Within PBEsol + Landauer transport, the (10-11) TB in TaN (WC structure) (remark: the same calculation in r2SCAN missed its lab check on pure metals' clean boundaries; sensitive to the cell, as the crystal has few channels) is found to have a resistance–area product (RA) of 35.2 fΩ m², a mean reflection coefficient for electrons of 58.7 % and a Landauer G/A of 0.01669 ×10¹⁵ S/m². Within r²SCAN on r²SCAN+rVV10 geometries, N(O) substitutional point defect at the 180° domain wall with (100) wall plane in FE orthorhombic Pca2_1 Hf0.5Zr0.5O2 (with the tetragonal pattern kept and the polar layers in register, cations ordered in planes that alternate along c, charge -1, defect at (0.25, 0.75, 0.25) of the non-polar parent's cell, 3-fold O site, one defect per 51 Å² of wall) (remark: not checked against measurements; uncorrected for its images' field, which can attract the wall) is found to have a defect energy offset between the two domains, magnitude of 0.037 eV. In-Ta co-doped Pbcn Hf0.5Zr0.5O2 (3.12 cat.% In, 3.12 cat.% Ta) (stress-free, one quasi-random Hf15Zr15InTaO64 cell) was studied in HSE06 on r²SCAN+rVV10 geometries (remark: not checked against measurements), where its total energy relative to the ferroelectric orthorhombic phase (Pca21) equals 6.9 meV per formula unit. Within r²SCAN+rVV10//rev-vdW-DF2, the Co–I bond cleavage CoI* → Co* + I* on the Co/Si-terminated (100) face of CoSi (remark: this method puts whole depositions too far uphill; the energy of spin polarization is rev-vdW-DF2's; the slab's lower magnetic state isn't used) is found to have a reaction energy with each species adsorbed separately of 0.88 eV.